Q: What does rVV10 give for 1T-HfS2 (P-3m1) (at 8 GPa)?
A: The lowest q = 0 optical phonon frequency ν_opt (minus sign if imaginary) is 161.2 cm^-1.